Q: What does r2SCAN + a Boltzmann-Landauer line model give for a polycrystalline fcc Au interconnect line with no liner (trench twice as deep as wide, 295 K, diffuse walls, grains as long as the conductor is wide) (remark: not checked against measurements; some of the line model's inputs missed their lab checks; the functionals differ widely on the bulk resistivity; the grain boundaries' resistance may not be converged; the grain boundaries' resistance may depend on the cell)?
A: The total electrical resistivity, 8 nm wide trench is 13.5 uOhm cm, the total electrical resistivity, 10 nm wide trench is 11.4 uOhm cm, the total electrical resistivity, 15 nm wide trench is 8.50 uOhm cm, the total electrical resistivity, 20 nm wide trench is 7.05 uOhm cm and the total electrical resistivity, 50 nm wide trench is 4.45 uOhm cm.

Q: What does a collision-limit estimate on PBE0-D3(BJ) give for the gas-phase reaction ReCp(CO)2(OH2) → ReCp(CO)(OH2) + CO (remark: not checked against measurements)?
A: The log10 of an upper bound on the high-pressure rate constant in s⁻¹ at 200 °C is -12.3, the log10 of an upper bound on the high-pressure rate constant in s⁻¹ at 300 °C is -6.9 and the log10 of an upper bound on the high-pressure rate constant in s⁻¹ at 400 °C is -3.2.

Q: What does PBE0-D3(BJ)/SMD//B3LYP-D4 give for the aqueous cleavage of the Si-O bond of Si(OH)2-O in the ring Si(OH)2O(Si(OH)2O)3 (a cluster model of SiO2) by OH⁻ (3 further explicit waters, etchant at 1 mol/L, associative path) (remark: this method missed its lab check; the change with temperature is unreliable)?
A: The decadic logarithm of the Eyring–Polanyi rate per bond in s⁻¹ at 80 °C with etchant at 1 mol dm⁻³ is 3.8.

Task: estimate the CCSD(T)//ωB97X-D3(BJ) result for gaseous IO (name: iodine monoxide) (remark: not checked against measurements).
Answer: ionisation energy (vertical) 9.70 eV, vertical electron affinity 2.30 eV, adiabatic electron affinity (EA_a) 2.37 eV and first VDE of the corresponding monoanion 2.39 eV

Task: estimate the r²SCAN result for H_i defect in amorphous In-Ga oxide, cation ratio In:Ga = 1:1 (charge -1, with H bonded to Ga at 1.55 Å, In at 1.92 Å, and 2.26 Å from the nearest O) (remark: a learned potential made the glass; this method's wavenumbers just missed their lab check).
Answer: top harmonic frequency among the H vibrations 2116 cm⁻¹ and net Bader charge of H -0.43 e

Q: What does r²SCAN give for an O atom (bonded to 2 In and 2 Zn; 3.63 Å from the defect) at an O vacancy (charge +2; the missing O was bonded to 3 In and 1 Zn; nearest metals In at 2.3 Å, In at 2.3 Å, Zn at 2.6 Å, In at 2.6 Å and In at 3.7 Å) in non-crystalline In–Ga–Zn oxide with [In]:[Ga]:[Zn] = 5:1:3 (remark: not checked against measurements; a learned potential made the glass; without the cell's charged background, about 0.2 eV higher per unit of positive charge; with the core hole its sign may differ)?
A: The O 1s binding energy shift without final-state effects, relative to the O average in the defect-free film is 0.56 eV and the initial-state O 1s core-level shift (CLS) from the same atom's binding energy in the pristine structure is 0.37 eV.

Task: estimate the HSE result for fluorine substituting for oxygen in amorphous InGaZnO4 with a low density of 5.24 g/cm³ (at an O site originally bonded to Ga at 1.84 Å, Ga at 1.84 Å, Zn at 2.04 Å, Fermi level at the conduction band minimum, against ½F2 and ½O2) (remark: a learned potential made the glass; not checked against measurements; one site in one model).
Answer: E_f (q = +1) -0.37 eV

Q: What does CCSD(T)//PBE0-D3(BJ) give for the gas-phase reaction AlMe2(nPr) → AlHMe2 + propene (remark: the same calculation in ωB97M-V missed its lab check)?
A: The single-step enthalpy barrier at 298 K is 119.5 kJ/mol.

Q: What does rev-vdW-DF2//r2SCAN+rVV10 give for the reaction O(surface) + 2 HF(g) → 2 F(surface) + H2O(g) on rearranged form of fluorinated β-Ga2O3(010), with terminal F and bridging F, after replacing 2.2 O per nm² by 2 F each (1.37 nm² cell) (remark: not checked against measurements; a rebuilt layer, which a real surface needn't reach)?
A: The coverage-averaged reaction energy, 0 → this coverage is -0.79 eV and the incremental reaction energy, averaged from 1.5 per nm² up to this coverage is -0.81 eV.

Task: estimate the ωB97M(2)//PBE0-D3(BJ) result for the gas-phase reaction SiH3(NHtBu) → SiH2 + tBuNH2 (remark: not checked against measurements).
Answer: single-step enthalpy barrier at 298 K 289.4 kJ/mol

Q: What does RPBE//r2SCAN+rVV10 give for the reaction Ru* + 3 HCOOH(g) → Ru(HCOO)3(g) + 1.5 H2(g) at the added Ru atom (originally bonded to 3 Ru) on (0001) surface of ruthenium with one adatom (1.57 nm² cell) (remark: not checked against measurements; its electronic state is in doubt)?
A: The energy of the overall reaction per atom removed is 1.07 eV.

Task: estimate the r2SCAN-D4//ωB97X-D3(BJ) result for the electron-induced dipolar dissociation of gaseous GeF3(OH) into GeF3⁺ and OH⁻ (remark: not checked against measurements).
Answer: minimum energy thermochemically required for the reaction at 0 K 12.80 eV

Task: estimate the a collision-limit estimate on ωB97M-V//PBE0-D3(BJ) result for the gas-phase reaction Fe(tfac)3 → Fe(tfac)2 + tfac (tfac: trifluoroacetylacetonato) (remark: not checked against measurements; a ground state's spin is unsure).
Answer: log10 of an upper bound on the high-pressure rate constant in s⁻¹ at 200 °C -2.6, log10 of an upper bound on the high-pressure rate constant in s⁻¹ at 300 °C 1.5 and log10 of an upper bound on the high-pressure rate constant in s⁻¹ at 400 °C 4.4

Q: What does r2SCAN on r2SCAN+rVV10 geometries give for a surface Mo atom (bonded to 10 Mo, and to C and In of the adsorbate; level with the adsorbate-free surface's top heavy atom) beside the adsorbed product of the step InMe3 → InMe2* + Me* on bare (110)-oriented molybdenum surface (coverage 0.89 per nm²) (remark: the product may have lower forms)?
A: The Bader effective charge of molybdenum in the ground state is 0.12 e and the final-state Bader charge of Mo, including the core-hole charge is -0.32 e.

Task: estimate the r2SCAN + defect scattering theory result for aluminum on the copper site in Cu3Al (Pmmn) (the 4e Cu site, with the a axis shorter than b) (remark: not checked against measurements).
Answer: direction-averaged residual resistivity per atomic percent in the dilute limit 2.52 μΩ cm per at.%, Δρ_0,a/c in the dilute limit 1.57 μΩ cm per at.%, Δρ_0,b/c in the dilute limit 3.00 μΩ cm per at.% and specific residual resistivity along the c axis (dilute limit) 2.99 μΩ cm per at.%

Task: estimate the ωB97X-D3(BJ) result for the gas-phase reaction between MoCl4 and SiF2 yielding the insertion product Mo(SiClF2)Cl3.
Answer: bond length r(Mo–Cl) (reactant 1, reacting bond) 2.22 Å, Mayer bond order of the reacting Mo-Cl bond in the first reactant 1.12 and Mo partial charge in the first reactant (Hirshfeld scheme) 0.61 e

Q: What does transition-state theory on rev-vdW-DF2//r2SCAN+rVV10 (no better than guessing on published processes) give for the initial uptake of tricarbonyl(trimethylenemethane)ruthenium after the inhibitor methanethiol (100 Pa; a full layer wherever it stays) on pristine TiN(100) against an amorphous SiO2 surface carrying 4.1 OH groups per nm² (precursor at 10 Pa) (remark: this method missed its lab check on sticking probabilities; first steps on ideal surfaces, not a film's selectivity; one patch of a glass that a learned potential made; the limits are for a further step that takes 1 s or no time; the reference surface relaxed to a lower form; the slab has a lower form; this approach missed its lab check on selectivity; uptake on TiN(100) is rough)?
A: The lower limit of log10 of the uptake rate on TiN(100) over that on SiO2 at 150 °C is -16.6, the lower limit of log10 of the uptake rate on TiN(100) over that on SiO2 at 250 °C is -13.8, the lower limit of log10 of the uptake rate on TiN(100) over that on SiO2 at 350 °C is -11.7, the upper estimate of the log10 relative uptake rate, TiN (100) versus SiO2, at 150 °C is -13.5, the upper estimate of the log10 relative uptake rate, TiN (100) versus SiO2, at 250 °C is -8.9 and the upper estimate of the log10 relative uptake rate, TiN (100) versus SiO2, at 350 °C is -5.6.

Q: What does r2SCAN+rVV10 give for the reaction La(CH3)2* + F* → La vacancy + LaF(CH3)2(g) at a top La atom (originally bonded to 9 F) on (0001) facet of LaF3 (1.33 nm² cell) (remark: not checked against measurements)?
A: The etch product desorption energy is 5.94 eV.

Q: What does RPBE//rev-vdW-DF2 give for the reaction TiI4* + Si* → TiI3* + SiI* on Si-terminated C54-TiSi2(111) (remark: the surface itself rearranges)?
A: The ΔE‡ from the separately adsorbed reactants is 0.35 eV.

Task: estimate the r²SCAN result for C at the Mo(110)/TiN(111) coincidence interface with Ti-terminated TiN (most stable interstitial site, one solute atom per 0.98 nm², matched at 14:13 surface cells, rotated by 0.8°, TiN strained by 0.2% and -2.7%) (remark: not checked against measurements; an idealized interface, with no sites tried inside the TiN).
Answer: ΔE_seg from a bulk Mo interstitial site (negative = attractive) -2.32 eV

Task: estimate the harmonic transition-state theory on optB88-vdW//rev-vdW-DF2 result for the reaction Ir(Cp)* → Ir* + (Cp)* on Ir(111) precovered with 5.8 O per nm² (1.03 nm² cell) (remark: the same calculation in rev-vdW-DF2 missed its lab check on clean surfaces' barriers; DFT didn't follow the whole path).
Answer: lg(k_fwd/s⁻¹) at 200 °C -14.2, lg(k_fwd/s⁻¹) at 300 °C -9.9, lg(k_fwd/s⁻¹) at 400 °C -6.9 and log10 of the reverse rate constant in s⁻¹ at 300 °C, per site at unit coverages -4.3

Q: What does HSE06-D3(BJ)//r2SCAN+rVV10 give for the reaction O-Hf(C5H5)(NMe2)2* + H2O + H2O → O-Hf(C5H5)(NMe2)(OH)* + HNMe2 + H2O (co-reactant's ligand exchange; following O-H* + HfCp(NMe2)3 → O-Hf(C5H5)(NMe2)2* + HNMe2; the grafted Hf is bonded to one O of the surface) on silanol-terminated SiO2(101) in the α-cristobalite structure, α_OH = 4.9 OH/nm² (single silanols only) (1.63 nm² cell) (remark: r2SCAN+rVV10 missed its lab check on barriers)?
A: The activation barrier relative to the adsorbed state is 0.06 eV, the TS energy vs. separated reactants is -0.42 eV, the reverse activation energy from the adsorbed products is 0.89 eV and the overall reaction barrier, maximum energy rise from any state to a subsequent state, including product desorption is 0.81 eV.

Task: estimate the transition-state theory on rev-vdW-DF2//r2SCAN+rVV10 result for the reaction CH4(g) → CH3* + H* (dissociative adsorption; CH3 goes to the Ga rest atom and H to the Ga adatom) at an adatom and the nearest rest atom (bare Ga and bare Ga) on clean GaN(0001)-2×2 with Ga adatoms (1.05 nm² cell) (remark: r2SCAN+rVV10 missed its lab check on barriers).
Answer: log10 of the number of barrier crossings per second per free site from the gas at 1 Torr, 700 °C -1.7, log10 of the number of barrier crossings per second per free site from the gas at 1 Torr, 900 °C -0.8 and log10 of the number of barrier crossings per second per free site from the gas at 1 Torr, 1100 °C -0.1

Q: What does r2SCAN+rVV10 give for m-ZrO2 (P21/c) (clamped to the polar phase's (111) plane at +3% biaxial strain, in its own lowest orientation)?
A: The mass density is 5.952 g/cm3 and the effective phonon frequency of the polar modes is 335 cm⁻¹.

Q: What does rev-vdW-DF2 give for the reaction SiN(CH3)2* → N(CH3)2* + Si* on Si-terminated IrSi(011) (axes b < a < c) (remark: not checked against measurements)?
A: The ΔE of reaction with adsorbates at infinite separation is 0.11 eV.

Task: estimate the HSE result for a C dangling bond backed by three Si near the nitrided SiO2/4H-SiC interface on the polar faces (1.0 Å into the 4H-SiC from interface 2, the C face, (000-1), of 4H-SiC against nitrided SiO2) (remark: one site in one model).
Answer: net magnetic moment (spin only) in charge state 0 1 μ_B, closest-neighbor bond length of the C atom, to Si, charge state 0 1.848 Å, partial charge of the carbon atom from intrinsic atomic orbitals, charge state 0 -0.81 e and maximum Hirshfeld spin moment on a single atom (C), charge state 0 0.61 μ_B

Task: estimate the HSE result for an interstitial rhodium atom in 4H-silicon carbide (P6_3mc) (in its lowest form at each charge) (remark: not checked against measurements).
Answer: relaxation volume of the defect with charge -1, electron chemical potential at the VBM 16.7 Å^3, relaxation volume for q = -1, E_F at the CBM 16.3 Å^3, dE_f/dε_∥ ((001) biaxial strain, tension positive, charge state -1, E_F = E_VBM) -399 meV/% and dE_f/dε (uniaxial stress ∥ [100], tensile ε > 0, q = -1, E_F = E_VBM) -158 meV/%

Task: estimate the RPBE//rev-vdW-DF2 result for the reaction H2* → 2 H* on Si-terminated tetragonal MoSi2(112) precovered with 16.9 F per nm² (1.24 nm² cell) (remark: the barrier may be too high, as the path starts above the reactants' lowest state; the surface itself rearranges; the layer rearranges into a higher form than its reference, and a lower one may exist; may include a further rebuilding of the surface; the saddle is mainly another motion than the bond's breaking; it binds differently on the clean surface).
Answer: TS energy shift, covered minus clean surface, gas-referenced 0.68 eV

Q: What does DD-RSH-CAM give for germanium incorporated on the hafnium sublattice in ordered Hf0.5Zr0.5O2 (P2_1) (an ordered alloy)?
A: The E(0/2-) - E_VBM is 4.62 eV and the E_CBM - E(0/2-) is 2.12 eV.

Task: estimate the optB88-vdW//rev-vdW-DF2 result for Al(C2H5)3Cl adsorbed on Al/Co-terminated CoAl(110) (remark: the same calculation in rev-vdW-DF2 missed its lab check).
Answer: E_f (vs. Al(s), CH4(g), HCl(g), H2(g)) 1.48 eV

Q: What does HSE06-D3(BJ)//r2SCAN+rVV10 give for the reaction [C7H5O2]* + MoO2Cl2 → Cl* + [C7H5O2]MoO2Cl at a full inhibitor layer of benzoic acid (bound by PhCOOH + NH2* → C7H5O2* + NH3; 4.3 per nm²) on amorphous Si3N4 with 4.3 NH2 and 4.3 NH per nm² (1.16 nm² cell) (remark: not checked against measurements; its edge-sharing tetrahedra may be unusually reactive; one patch of a glass that a learned potential made; the slab has a lower form)?
A: The reaction energy with the products still adsorbed, referenced to the separated reactants is 0.22 eV and the reaction energy from the separated reactants to the separated products is 0.59 eV.

Q: What does r2SCAN+rVV10//rev-vdW-DF2 give for CH3N(C)CH adsorbed on the Co(0001) surface (remark: the same calculation in rev-vdW-DF2 missed its lab check)?
A: The ΔE_f (vs. CH4(g), NH3(g), H2(g)) is 4.73 eV.